Simulation summary

With RPA, on RPBE's structures, we obtain for the half-Heusler PdMgSb (110) surface (sites: 1) an adsorption energy of H in the RPA of 0.01 eV, an adsorption energy of CO in the RPA of -0.58 eV and an adsorption energy of H less that of CO in the RPA of 0.59 eV.